First-principles data

compound	space group	theory	mean Bader basin volume (Rh) [Å³]	mean Bader basin volume (Au) [Å³]	mean Bader basin volume (Zn) [Å³]
Zn4Au3Rh	P4/mmm, tetragonal	r2SCAN	16.6	19.7	11.1